Calculated properties

According to HSE06+D3(BJ), the neutral Al self-interstitial in AlInS$_3$ (C2/m, #12) (simulation box of 30 atoms) has a computed gap between filled and empty levels of 0.859 eV, a net spin moment of the cell of 1 μB and a largest spin moment on one atom of 0.155 μB.
At the DFT-LDA level, a neutral Sn vacancy (site 3 of 8) in Sn8Ge2S9Se (P1) (40-atom cell) shows a computed gap between filled and empty levels of 0.000 eV.
At the r2SCAN+D3(BJ)-ATM level, a Re atom occupying a Ge lattice site (site 1 of 3) in CaGe$_2$O$_5$ (P-1, #2) (1-in-8 replacement) shows a computed gap between filled and empty levels of 1.206 eV.
At the GW (G0W0@r2SCAN) level, the neutral F self-interstitial in potassium hexafluoroiridate(IV) (P-3m1, #164) (simulation box of 27 atoms) shows a computed gap between filled and empty levels of 3.659 eV.
At the r2SCAN+rVV10 level, NiMg$_4$B$_{15}$ (Cm, #8) (pair in the middle configuration) shows a computed gap between filled and empty levels of 0.000 eV.
According to HSE03, a neutral Hg vacancy in HgPbO3 (R-3) (40-atom cell) (remark: doubtful: the moment doesn't fit the electron count, so bands are partly filled on this k-mesh) has a computed gap between filled and empty levels of 0.000 eV, a net spin moment of the cell of 2.25 μB and a largest spin moment on one atom of 0.237 μB.
At the DFT-LDA level, the neutral Te self-interstitial in Mo$_4$SSe$_6$Te (P3m1, #156) (simulation box of 48 atoms) (remark: doubtful: the cells may differ in a second way, such as a distortion that only some of them made, so their differences needn't come from the stated change) shows a computed gap between filled and empty levels of 0.000 eV.
At the DFT (PBEsol) level, neutral As on the Ga site (site 2 of 4) in Ga$_4$In$_2$As$_5$Sb (Pm, #6) (simulation box of 24 atoms) shows a computed gap between filled and empty levels of 0.000 eV.
At the MN12-SX level, AlVSc$_2$O$_6$ (R3, #146) shows a computed gap between filled and empty levels of 3.468 eV and a largest spin moment on one atom of 1.838 μB.
According to vdW-DF-cx, a Sn atom occupying a Te lattice site in stannite ZnCu$_2$GeTe$_4$ (1-in-16 replacement) has a computed gap between filled and empty levels of 0.000 eV.
At the DFT (PBEsol) level, a Cd atom occupying an In lattice site (site 3 of 3) in In$_6$NPAs$_4$ (C2, #5) (1-in-24 replacement) shows a computed gap between filled and empty levels of 0.000 eV.
At the DFT (PBEsol) level, a neutral O interstitial in La2BiO5 (C2) (32-atom cell) shows a computed gap between filled and empty levels of 1.137 eV.
At the DFT (PBEsol) level, the neutral Sb vacancy (site 1 of 6) in Ga$_7$PSb$_6$ (P1, #1) (simulation box of 28 atoms) shows a computed gap between filled and empty levels of 0.000 eV.
At the DFT (r2SCAN) level, a Sb atom occupying a Ge lattice site (site 6 of 8) in Ge$_8$S$_3$SeTe$_4$ (Cm, #8) (x_Sb = 6.25%) shows a computed gap between filled and empty levels of 0.000 eV.
At the r2SCAN+SOC level, Pb substituting for Pd in PdSe2 (Pa-3) (1 in 8) shows a computed gap between filled and empty levels of 0.000 eV.
At the hybrid DFT (HSE06) level, a Si atom occupying a Ga lattice site in AlGaSb$_2$ (Pca2$_1$, #29) (1-in-8 replacement) shows a computed gap between filled and empty levels of 0.000 eV.